Relaxed structures from a DFT study of In on Si's site at the Si core of the Frank partial of vacancy type in SiC (P63mc)

They can include metastable forms and reference structures, such as a clean host or a free molecule. Learned potentials proposed many of the starting structures, and made any amorphous part.

The defect in the dipole's cell (C360InSi359, charge -2, net moment 1 μB), relaxed in r2SCAN:
720
Lattice="15.9459 -19.0004 0.0069 16.0182 19.0004 0.1043 0 0 12.3107" pbc="T T T"
C 15.938 -9.07 0.032
Si 19.474 -8.435 0.048
C 14.197 -6.484 0.049
C 21.253 -8.998 0.051
C 19.48 -6.549 0.068
Si 15.983 -5.928 0.065
Si 21.236 -5.865 0.072
C 16.029 -4.058 0.099
C 21.246 -4.004 0.09
C 10.71 -3.705 0.065
Si 17.794 -3.436 0.102
Si 12.55 -3.334 0.099
C 17.865 -1.564 0.137
Si 16.129 -0.933 0.149
Si 21.325 -0.909 0.14
C 8.986 2.864 0.117
C 19.478 3.423 0.142
Si 10.731 3.746 0.15
Si 21.243 3.988 0.136
Si 16.029 4.055 0.143
C 10.687 5.604 0.113
Si 7.116 5.746 0.066
C 16.008 5.929 0.117
C 21.271 5.854 0.102
Si 12.457 6.375 0.115
Si 17.771 6.568 0.109
C 7.127 7.652 0.064
C 12.468 8.251 0.095
C 17.768 8.461 0.088
Si 10.66 8.683 0.086
Si 15.993 9.075 0.089
C 10.665 10.562 0.066
C 12.69 -1.509 0.179
Si 10.98 -0.869 0.23
C 28.176 -0.39 0.164
C 16.111 0.932 0.175
Si 19.488 1.548 0.197
Si 14.381 1.55 0.196
C 14.288 3.41 0.155
C 11.04 0.919 0.287
C 21.177 0.907 0.267
Si 9.22 1.023 0.394
Si 6.354 0.229 1.224
C 4.497 -0.359 1.348
C 8.001 -3.317 1.406
C 2.635 -2.906 1.449
Si 4.459 -2.308 1.42
Si 0.798 0.316 1.441
C 25.272 0.463 1.427
C 16.786 -16.756 1.476
C 18.619 -14.202 1.523
C 13.234 -14.034 1.507
Si 15.029 -13.49 1.516
Si 20.405 -13.52 1.549
C 15.044 -11.567 1.544
C 9.728 -11.083 1.526
Si 13.287 -10.819 1.539
C 7.946 -8.383 1.503
Si 11.516 -8.144 1.54
C 6.168 -5.674 1.477
Si 7.972 -5.224 1.463
Si 27.206 0.495 1.541
C 6.349 2.284 1.48
Si 2.661 2.874 1.473
C 20.403 -11.59 1.574
Si 18.608 -10.997 1.563
C 18.599 -9.097 1.581
C 13.268 -8.924 1.556
C 23.926 -8.749 1.601
Si 16.831 -8.455 1.577
Si 22.12 -8.305 1.595
C 16.844 -6.567 1.601
C 22.119 -6.439 1.608
C 11.521 -6.261 1.556
Si 18.611 -5.936 1.61
Si 13.341 -5.829 1.59
Si 23.868 -5.706 1.601
C 18.642 -4.066 1.636
C 13.398 -3.98 1.634
C 23.842 -3.892 1.6
Si 15.183 -3.416 1.643
Si 20.394 -3.404 1.637
Si 9.818 -3.01 1.607
Si 25.491 -2.958 1.592
C 29.134 -2.972 1.596
Si 24.211 -1.078 1.553
C 30.931 -0.315 1.568
C 27.369 2.519 1.572
Si 29.181 3.018 1.582
Si 8.036 3.307 1.631
Si 23.878 3.797 1.586
C 8.028 5.217 1.617
C 23.93 5.654 1.603
Si 25.751 6.016 1.615
Si 9.776 6.097 1.644
Si 20.416 6.504 1.64
C 9.797 7.98 1.627
Si 7.983 8.375 1.605
C 15.123 8.42 1.632
C 20.417 8.39 1.621
Si 23.993 8.724 1.613
Si 13.329 8.941 1.629
Si 18.657 9.073 1.623
C 13.321 10.838 1.609
C 18.644 10.973 1.607
Si 11.512 11.302 1.603
Si 22.204 11.414 1.603
Si 16.861 11.629 1.605
C 11.501 13.213 1.593
C 16.847 13.549 1.587
Si 13.229 14.079 1.595
Si 18.642 14.17 1.579
Si 14.984 16.745 1.571
C 15.273 -1.552 1.688
C 20.471 -1.55 1.675
Si 13.549 -0.914 1.716
Si 18.721 -0.934 1.683
C 13.561 0.928 1.747
C 18.655 0.927 1.731
Si 16.937 1.562 1.719
C 11.675 3.321 1.701
C 16.886 3.44 1.685
C 22.09 3.356 1.666
Si 13.407 3.989 1.69
Si 18.637 4.053 1.678
C 13.369 5.84 1.658
C 18.637 5.932 1.651
Si 15.125 6.535 1.652
C 9.95 -1.178 1.798
Si 11.824 1.507 1.801
Si 22.179 1.488 1.78
C 8.764 -0.069 2.042
C 7.284 -0.56 2.61
Si 7.182 -2.511 2.9
Si 3.571 0.302 2.923
Si 24.471 1.261 2.949
C 14.046 -16.695 3.016
Si 15.871 -16.103 3.02
Si 8.849 -7.848 3.042
C 8.835 -5.947 3.019
Si 5.316 -4.949 3.009
C 5.35 -3.005 2.969
C 1.736 -0.329 2.965
C 3.589 2.236 3.003
Si 5.403 2.907 3.028
C 15.915 -14.173 3.052
Si 17.711 -13.559 3.065
Si 12.38 -13.299 3.05
C 17.719 -11.638 3.095
C 12.385 -11.378 3.073
Si 15.942 -10.97 3.089
Si 21.265 -10.885 3.122
Si 10.637 -10.565 3.065
C 15.937 -9.072 3.109
C 21.253 -8.998 3.129
C 10.603 -8.671 3.074
Si 14.18 -8.363 3.102
Si 19.475 -8.434 3.125
Si 24.8 -8.038 3.141
C 14.197 -6.485 3.126
C 19.482 -6.548 3.146
C 24.803 -6.171 3.139
Si 15.983 -5.928 3.143
Si 21.238 -5.863 3.149
Si 10.663 -5.57 3.094
Si 26.524 -5.257 3.136
C 10.71 -3.705 3.142
Si 22.993 -3.31 3.139
C 26.493 -3.332 3.132
Si 28.171 -2.335 3.117
C 23.15 -1.422 3.122
C 28.082 -0.277 3.1
Si 29.969 0.345 3.095
C 24.706 3.098 3.106
Si 26.545 3.315 3.118
C 5.384 4.87 3.08
C 26.603 5.253 3.146
Si 7.117 5.746 3.143
Si 23.074 6.326 3.146
C 7.128 7.652 3.142
C 10.664 10.561 3.144
C 21.306 10.846 3.144
C 15.978 10.974 3.148
Si 14.179 11.546 3.146
Si 19.541 11.583 3.142
C 14.158 13.477 3.132
C 19.534 13.503 3.121
Si 15.936 14.18 3.125
C 15.919 16.106 3.108
Si 17.736 16.746 3.092
C 16.029 -4.058 3.177
C 21.252 -4.002 3.167
Si 17.794 -3.436 3.181
Si 12.55 -3.334 3.177
C 17.864 -1.565 3.218
Si 16.129 -0.933 3.23
Si 21.353 -0.902 3.207
C 8.986 2.864 3.195
C 14.287 3.41 3.234
C 19.487 3.42 3.216
Si 10.731 3.745 3.228
Si 21.253 3.975 3.204
Si 16.029 4.055 3.222
C 10.687 5.603 3.191
C 21.274 5.846 3.178
C 16.007 5.929 3.195
Si 12.457 6.374 3.193
Si 17.771 6.568 3.187
C 23.075 8.206 3.15
C 12.468 8.25 3.172
C 17.768 8.461 3.166
Si 10.66 8.682 3.163
Si 21.322 8.953 3.156
Si 15.993 9.074 3.166
C 12.689 -1.509 3.257
Si 10.98 -0.869 3.308
C 16.109 0.93 3.261
C 21.254 0.92 3.307
Si 19.532 1.546 3.261
Si 14.381 1.55 3.278
C 11.04 0.919 3.366
Si 9.221 1.023 3.472
Si 6.356 0.229 4.302
C 4.502 -0.359 4.426
Si 7.972 -5.224 4.54
C 8 -3.317 4.484
C 2.639 -2.907 4.526
Si 4.462 -2.308 4.498
Si 0.797 0.318 4.512
C 25.305 0.454 4.506
C 16.787 -16.756 4.553
C 18.619 -14.202 4.6
C 13.236 -14.035 4.586
Si 15.03 -13.491 4.596
Si 20.405 -13.52 4.626
C 15.044 -11.568 4.622
C 9.731 -11.094 4.6
Si 18.608 -10.997 4.64
Si 13.286 -10.822 4.616
C 13.268 -8.926 4.633
C 7.947 -8.384 4.58
Si 11.516 -8.143 4.617
C 11.522 -6.26 4.634
C 6.168 -5.675 4.555
Si 24.227 -1.081 4.635
C 30.913 -0.314 4.63
Si 27.206 0.519 4.6
C 6.35 2.285 4.558
Si 2.663 2.874 4.551
Si 14.982 16.748 4.641
C 20.402 -11.59 4.652
C 18.599 -9.097 4.658
C 23.926 -8.75 4.678
Si 16.831 -8.456 4.654
Si 22.12 -8.305 4.673
C 16.845 -6.567 4.678
C 22.119 -6.439 4.686
Si 18.612 -5.935 4.688
Si 13.341 -5.829 4.667
Si 23.869 -5.707 4.679
C 18.646 -4.064 4.713
C 13.398 -3.98 4.711
C 23.845 -3.892 4.677
Si 15.182 -3.416 4.721
Si 20.399 -3.4 4.712
Si 9.818 -3.01 4.685
Si 25.495 -2.963 4.673
C 29.123 -2.948 4.654
C 20.488 -1.543 4.745
C 27.373 2.522 4.655
Si 29.188 3.021 4.664
Si 8.036 3.307 4.708
C 22.097 3.354 4.744
Si 23.884 3.79 4.659
C 8.029 5.217 4.695
C 23.933 5.648 4.675
C 13.369 5.84 4.736
C 18.638 5.929 4.727
Si 25.756 5.999 4.687
Si 9.776 6.097 4.722
Si 15.125 6.534 4.731
Si 20.417 6.502 4.714
C 9.798 7.98 4.705
Si 7.983 8.374 4.683
C 15.123 8.419 4.71
C 20.417 8.389 4.697
Si 23.994 8.722 4.689
Si 13.329 8.939 4.707
Si 18.657 9.072 4.701
C 13.32 10.834 4.686
C 18.645 10.972 4.684
Si 11.512 11.301 4.681
Si 22.205 11.414 4.68
Si 16.862 11.627 4.682
C 11.5 13.213 4.669
C 16.851 13.546 4.664
Si 13.226 14.082 4.664
Si 18.644 14.169 4.656
C 15.272 -1.553 4.767
Si 13.548 -0.914 4.795
Si 18.732 -0.934 4.756
C 13.56 0.927 4.827
C 18.687 0.928 4.8
Si 16.956 1.561 4.792
C 11.675 3.321 4.779
C 16.891 3.438 4.761
Si 13.407 3.989 4.768
Si 18.643 4.05 4.752
C 9.95 -1.179 4.876
Si 11.824 1.507 4.88
Si 22.205 1.492 4.863
C 8.764 -0.069 5.12
C 7.284 -0.56 5.688
C 5.35 -3.005 6.048
Si 7.182 -2.511 5.979
C 1.737 -0.329 6.036
Si 3.571 0.302 5.997
Si 24.494 1.259 5.991
C 14.047 -16.695 6.094
Si 15.872 -16.103 6.1
C 15.915 -14.173 6.13
Si 17.711 -13.559 6.143
Si 12.381 -13.299 6.13
Si 10.637 -10.565 6.139
C 10.603 -8.67 6.149
Si 8.849 -7.848 6.119
C 8.835 -5.947 6.097
Si 5.316 -4.949 6.087
C 28.088 -0.277 6.123
C 3.589 2.235 6.081
Si 5.403 2.907 6.106
C 17.719 -11.638 6.172
C 12.385 -11.379 6.152
Si 15.942 -10.97 6.167
Si 21.265 -10.886 6.199
C 15.937 -9.072 6.186
C 21.253 -8.999 6.206
Si 14.18 -8.364 6.178
Si 19.475 -8.434 6.203
Si 24.801 -8.04 6.218
C 14.197 -6.485 6.203
C 19.482 -6.548 6.224
C 24.804 -6.174 6.215
Si 15.984 -5.927 6.22
Si 21.239 -5.863 6.227
Si 10.663 -5.57 6.172
Si 26.525 -5.26 6.215
C 21.253 -4.001 6.244
C 10.71 -3.706 6.22
Si 22.995 -3.314 6.217
C 26.496 -3.335 6.21
Si 28.174 -2.338 6.187
C 23.155 -1.425 6.198
Si 29.974 0.345 6.167
C 24.705 3.096 6.184
Si 26.547 3.315 6.206
C 5.384 4.87 6.158
C 26.603 5.253 6.224
Si 7.117 5.746 6.221
Si 23.074 6.329 6.218
C 7.128 7.652 6.22
C 23.075 8.208 6.225
C 17.769 8.46 6.243
Si 10.661 8.682 6.241
Si 21.322 8.953 6.232
Si 15.994 9.074 6.244
C 10.665 10.56 6.222
C 21.306 10.846 6.221
C 15.979 10.974 6.225
Si 14.179 11.545 6.22
Si 19.541 11.583 6.219
C 14.159 13.476 6.2
C 19.534 13.503 6.2
Si 15.936 14.18 6.198
C 15.919 16.106 6.177
Si 17.736 16.746 6.166
C 16.03 -4.058 6.254
Si 17.796 -3.435 6.257
Si 12.549 -3.335 6.254
C 17.868 -1.564 6.291
C 12.688 -1.51 6.335
Si 16.132 -0.934 6.304
Si 21.36 -0.905 6.287
C 16.12 0.931 6.334
Si 19.547 1.547 6.34
C 8.986 2.864 6.273
C 14.29 3.41 6.31
C 19.49 3.421 6.293
Si 10.731 3.746 6.306
Si 21.253 3.98 6.279
Si 16.032 4.054 6.298
C 10.687 5.604 6.269
C 21.274 5.849 6.252
C 16.008 5.928 6.272
Si 12.457 6.374 6.271
Si 17.772 6.566 6.263
C 12.468 8.25 6.25
Si 10.979 -0.869 6.386
C 11.038 0.919 6.444
C 21.278 0.921 6.393
Si 14.387 1.55 6.353
Si 9.219 1.023 6.55
Si 6.354 0.229 7.38
C 4.497 -0.359 7.504
C 16.787 -16.757 7.632
C 6.168 -5.674 7.633
Si 7.972 -5.224 7.618
C 8 -3.317 7.562
C 2.635 -2.906 7.604
Si 4.459 -2.308 7.576
Si 0.8 0.316 7.583
C 25.293 0.446 7.573
C 6.349 2.284 7.636
Si 2.661 2.874 7.629
C 18.62 -14.202 7.677
C 13.234 -14.034 7.665
Si 15.029 -13.49 7.675
Si 20.405 -13.52 7.704
C 15.044 -11.567 7.701
C 20.403 -11.59 7.729
C 9.728 -11.082 7.673
Si 18.608 -10.998 7.717
Si 13.287 -10.819 7.694
C 18.599 -9.097 7.735
C 13.268 -8.924 7.71
Si 16.831 -8.455 7.731
C 7.946 -8.382 7.657
Si 11.516 -8.144 7.695
C 11.521 -6.261 7.711
Si 13.341 -5.829 7.744
C 29.136 -2.977 7.713
Si 24.221 -1.096 7.716
C 30.935 -0.316 7.694
Si 27.225 0.487 7.657
C 27.371 2.516 7.739
Si 29.183 3.018 7.746
Si 23.877 3.806 7.733
C 23.93 5.659 7.746
C 11.5 13.213 7.747
C 16.847 13.549 7.742
Si 13.23 14.077 7.733
Si 18.642 14.17 7.734
Si 14.985 16.744 7.712
C 23.926 -8.749 7.757
Si 22.12 -8.306 7.75
C 16.845 -6.566 7.755
C 22.119 -6.441 7.763
Si 18.612 -5.935 7.765
Si 23.87 -5.713 7.755
C 18.645 -4.064 7.79
C 13.398 -3.98 7.788
C 23.847 -3.901 7.752
Si 15.183 -3.416 7.798
Si 20.397 -3.401 7.789
Si 9.818 -3.01 7.763
Si 25.496 -2.969 7.754
C 15.273 -1.553 7.841
C 20.482 -1.542 7.82
Si 18.73 -0.934 7.831
Si 8.035 3.307 7.786
C 16.893 3.438 7.839
C 22.088 3.368 7.824
Si 13.408 3.989 7.845
Si 18.644 4.05 7.83
C 8.028 5.217 7.773
C 13.37 5.84 7.813
C 18.64 5.929 7.805
Si 25.752 6.019 7.759
Si 9.776 6.097 7.8
Si 15.125 6.534 7.807
Si 20.418 6.503 7.79
C 9.798 7.98 7.783
Si 7.983 8.375 7.761
C 15.123 8.42 7.787
C 20.417 8.39 7.774
Si 23.993 8.726 7.765
Si 13.33 8.941 7.785
Si 18.657 9.073 7.778
C 13.321 10.837 7.764
C 18.644 10.972 7.762
Si 11.512 11.301 7.759
Si 22.204 11.414 7.758
Si 16.861 11.628 7.76
Si 13.548 -0.914 7.87
C 13.561 0.927 7.9
C 18.696 0.93 7.878
Si 16.961 1.561 7.869
C 11.676 3.321 7.856
C 9.949 -1.179 7.954
Si 11.824 1.507 7.956
Si 22.184 1.512 7.971
C 8.763 -0.069 8.198
C 7.283 -0.561 8.766
Si 24.442 1.295 9.003
C 5.349 -3.005 9.125
Si 7.181 -2.511 9.056
C 28.185 -0.396 9.058
C 1.727 -0.329 9.117
Si 3.565 0.302 9.078
C 14.035 -16.702 9.173
Si 15.862 -16.108 9.178
C 15.916 -14.173 9.208
Si 17.71 -13.56 9.22
Si 12.381 -13.288 9.208
C 17.719 -11.638 9.249
C 12.387 -11.37 9.229
Si 15.945 -10.966 9.243
Si 10.636 -10.565 9.218
C 10.602 -8.67 9.227
Si 8.848 -7.848 9.197
C 8.835 -5.947 9.175
Si 10.663 -5.57 9.25
Si 5.315 -4.949 9.164
Si 28.196 -2.338 9.235
Si 29.966 0.318 9.224
C 3.587 2.235 9.159
Si 5.401 2.906 9.184
C 24.694 3.115 9.249
C 5.383 4.87 9.236
Si 17.731 16.747 9.245
Si 21.265 -10.886 9.277
C 15.938 -9.07 9.262
C 21.253 -8.998 9.284
Si 14.18 -8.362 9.256
Si 19.474 -8.435 9.28
Si 24.801 -8.038 9.298
C 14.197 -6.484 9.281
C 19.48 -6.55 9.301
C 24.803 -6.17 9.296
Si 15.983 -5.928 9.298
Si 21.236 -5.868 9.304
Si 26.526 -5.254 9.294
C 16.029 -4.058 9.331
C 21.246 -4.009 9.321
C 10.71 -3.706 9.298
Si 17.795 -3.435 9.334
Si 12.55 -3.335 9.332
Si 22.986 -3.328 9.287
C 26.501 -3.33 9.288
C 23.122 -1.459 9.257
Si 26.54 3.367 9.281
C 26.594 5.289 9.286
C 10.687 5.604 9.346
Si 7.116 5.746 9.299
C 16.008 5.929 9.349
C 21.274 5.854 9.332
Si 23.075 6.329 9.298
Si 12.457 6.374 9.348
Si 17.772 6.568 9.341
C 7.128 7.652 9.297
C 23.076 8.209 9.303
C 12.468 8.251 9.328
C 17.769 8.461 9.321
Si 10.66 8.683 9.319
Si 21.322 8.953 9.31
Si 15.993 9.075 9.321
C 10.665 10.562 9.3
C 21.305 10.846 9.299
C 15.977 10.976 9.303
Si 14.177 11.551 9.3
Si 19.541 11.583 9.297
C 14.154 13.485 9.282
C 19.532 13.504 9.277
Si 15.932 14.183 9.278
C 15.914 16.108 9.258
C 17.866 -1.564 9.366
C 12.689 -1.509 9.412
Si 16.13 -0.934 9.38
Si 21.349 -0.911 9.366
C 16.114 0.93 9.405
Si 19.545 1.549 9.429
Si 14.384 1.55 9.427
C 8.986 2.864 9.351
C 14.289 3.41 9.387
C 19.488 3.422 9.374
Si 10.731 3.746 9.383
Si 21.248 3.987 9.362
Si 16.031 4.055 9.374
Si 10.979 -0.869 9.463
C 11.039 0.919 9.52
C 21.283 0.921 9.499
Si 9.22 1.023 9.627
Si 6.353 0.229 10.457
C 8 -3.317 10.64
C 4.496 -0.359 10.582
C 24.932 0.522 10.626
C 16.782 -16.758 10.709
C 13.253 -14.005 10.741
C 7.946 -8.383 10.736
C 6.168 -5.674 10.711
Si 7.972 -5.224 10.696
C 2.634 -2.906 10.682
Si 4.458 -2.308 10.654
Si 0.784 0.316 10.668
C 6.349 2.284 10.713
Si 2.659 2.873 10.706
C 18.618 -14.202 10.755
Si 15.037 -13.476 10.751
Si 20.404 -13.52 10.782
C 15.051 -11.557 10.778
C 20.402 -11.59 10.807
C 9.728 -11.085 10.755
Si 18.607 -10.998 10.795
Si 13.289 -10.816 10.772
C 18.599 -9.098 10.813
C 13.269 -8.922 10.788
C 23.926 -8.749 10.835
Si 16.83 -8.455 10.809
Si 22.12 -8.304 10.828
Si 11.516 -8.144 10.773
C 16.844 -6.567 10.834
C 22.12 -6.438 10.841
C 11.521 -6.26 10.789
Si 18.61 -5.936 10.843
Si 13.341 -5.829 10.822
Si 23.871 -5.703 10.836
C 23.846 -3.886 10.835
Si 9.818 -3.01 10.84
Si 25.5 -2.941 10.831
C 29.121 -2.944 10.81
Si 24.142 -1.102 10.783
C 30.902 -0.319 10.787
In 27.118 0.494 10.753
C 27.36 2.736 10.816
Si 29.174 3.052 10.82
Si 23.877 3.793 10.821
C 23.928 5.651 10.828
Si 25.75 6.013 10.844
Si 7.983 8.375 10.838
Si 23.993 8.724 10.845
C 13.32 10.838 10.842
C 18.644 10.973 10.839
Si 11.512 11.304 10.837
Si 22.204 11.414 10.836
Si 16.86 11.63 10.838
C 11.5 13.215 10.826
C 16.846 13.55 10.82
Si 13.223 14.092 10.819
Si 18.641 14.171 10.812
Si 14.975 16.748 10.797
C 18.642 -4.065 10.868
C 13.398 -3.98 10.866
Si 15.183 -3.416 10.875
Si 20.394 -3.404 10.866
C 15.273 -1.552 10.919
C 20.474 -1.548 10.898
Si 13.549 -0.914 10.948
Si 18.723 -0.934 10.909
C 18.669 0.928 10.948
Si 16.945 1.562 10.941
Si 8.035 3.307 10.864
C 11.676 3.321 10.933
C 16.888 3.439 10.916
C 22.079 3.369 10.91
Si 13.407 3.99 10.922
Si 18.639 4.053 10.909
C 8.028 5.217 10.85
C 13.37 5.84 10.891
C 18.638 5.931 10.883
Si 9.776 6.097 10.877
Si 15.125 6.535 10.885
Si 20.416 6.505 10.871
C 9.798 7.98 10.86
C 15.123 8.42 10.864
C 20.417 8.391 10.853
Si 13.329 8.941 10.862
Si 18.657 9.074 10.856
C 9.95 -1.179 11.032
C 13.561 0.927 10.977
Si 11.824 1.507 11.033
Si 22.114 1.523 11.128
C 8.763 -0.069 11.275
C 7.283 -0.56 11.843
Si 7.181 -2.511 12.133
C 14.035 -16.701 12.247
Si 5.315 -4.949 12.242
C 5.349 -3.005 12.203
C 1.726 -0.329 12.195
Si 3.565 0.302 12.154
Si 24.347 1.303 12.218
C 3.587 2.235 12.236
Si 15.862 -16.107 12.253
C 15.915 -14.173 12.285
Si 17.71 -13.56 12.299
Si 12.381 -13.287 12.284
C 17.719 -11.638 12.328
C 12.388 -11.369 12.307
Si 15.945 -10.966 12.323
Si 10.636 -10.565 12.298
C 10.602 -8.67 12.306
Si 14.18 -8.362 12.335
Si 8.849 -7.848 12.275
C 8.835 -5.947 12.253
Si 10.663 -5.57 12.328
Si 29.965 0.32 12.349
Si 5.402 2.906 12.261
C 24.701 3.12 12.346
C 5.383 4.87 12.313
C 15.913 16.108 12.339
Si 17.731 16.747 12.324
Si 21.265 -10.885 12.354
Si 24.8 -8.037 12.375
C 24.803 -6.169 12.373
Si 26.525 -5.253 12.371
Si 22.983 -3.313 12.376
C 26.5 -3.33 12.369
Si 28.193 -2.337 12.378
C 23.114 -1.428 12.363
Si 26.536 3.366 12.357
C 26.595 5.29 12.394
Si 23.074 6.326 12.379
C 23.076 8.207 12.383
Si 21.322 8.953 12.389
C 21.306 10.846 12.377
C 15.977 10.977 12.381
Si 14.177 11.551 12.377
Si 19.541 11.583 12.375
C 14.153 13.486 12.361
C 19.532 13.504 12.355
Si 15.932 14.183 12.356
